Simulation summary

PBEsol+DMFT predicts that TiTaMo2O6 (R3) has a largest lasting moment of a d shell in the paramagnet of 1.387 μB and a largest instantaneous moment of a d shell of 2.047 μB.

HSE06 hybrid DFT predicts that SrCuBi (I41md) has a volume of 28.5 Å³/atom.

DFT (PBEsol) gives In2CuO4 (I4/mmm) a lowest optical phonon at the zone centre (negative if imaginary) of -216.3 cm⁻¹.

r2SCAN meta-GGA predicts that VFePtPd (I-4m2) (remark: doubtful) has a volume of 14.1 Å³/atom.

HSE12 gives BaSrCa2Cu (P4/mmm) a theoretical band gap of 0.00 eV.

DFT (PBEsol) predicts that Ga2AsPSe6Te2 (P1) has a volume of 26.9 Å³/atom.

DFT (PBEsol) gives Na5CuO4 (C2/m) a bulk modulus of 56 GPa.

AFQMC predicts that InAlO3 (R3c) has a cohesive energy of 5.458 eV/atom.